cubic ZnS (F-43m) with Br at 6.25% of the S positions and a dopant density of 1.6 × 10²¹ /cm³, non-SOC calculation, ordered array of neutral impurities, host at its undoped r2SCAN lattice constants by HSE06 on r2SCAN geometries (remark: not checked against measurements) -> free-electron count per dopant 1, calculated EC − EV of the undoped host 3.355 eV
HfS2 (P-3m1) with Br on 1.04% of the S sites (3.1×10²⁰ cm⁻³), bulk layered crystal, periodic array of neutral dopants, at the undoped r2SCAN+rVV10 lattice, no spin-orbit coupling by r2SCAN on r2SCAN+rVV10 geometries (remark: not checked against measurements) -> free-electron count per dopant 1
BAs (F-43m) at 6.25% Ge occupancy of the B site (2.3×10²¹ Ge atoms per cm³), non-SOC calculation, ordered array of neutral impurities, host at its undoped r2SCAN lattice constants by LAK on r2SCAN geometries (remark: not checked against measurements) -> free-electron count per dopant 1
P-doped ZnO (P63mc, 2.78% of Zn sites substituted, 1.2×10²¹ cm⁻³), neutral dopants repeated periodically, r2SCAN lattice constants of the undoped host, site symmetry m (Cs), SOC neglected by HSE06 on r2SCAN geometries (remark: not checked against measurements; another form is close in energy, and other methods may prefer it; one dopant per cell can't show mixed charge states) -> free-electron count per dopant 1
Zn2SnO4 (P4122) with In on 6.25% of the Zn sites (1.5×10²¹ cm⁻³), periodic array of neutral dopants, site beside 6 O, at the undoped r2SCAN lattice, site symmetry 2, no spin-orbit coupling by TASK on r2SCAN geometries (remark: not checked against measurements; another form is close in energy, and other methods may prefer it) -> free-electron count per dopant 1
InN:Si (P6₃mc) with [Si] = 4.5×10²⁰ cm⁻³ (1.39% of In sites), non-SOC calculation, ordered array of neutral impurities, host at its undoped r2SCAN lattice constants by LAK on r2SCAN geometries (remark: not checked against measurements) -> free-electron count per dopant 1
CdTe (F-43m) with Br on 6.25% of the Te sites (9.0×10²⁰ cm⁻³), periodic array of neutral dopants, at the undoped r2SCAN+rVV10 lattice, no spin-orbit coupling by r2SCAN (remark: not checked against measurements) -> free-electron count per dopant 1